DFT results

Compound  Symmetry  System  Method  E_f [eV]
Sr2Sc2Bi2S  I4/mmm  neutral Sr-on-Bi antisite, 35-atom cell, from the pure elements  DFT (PBEsol)  4.04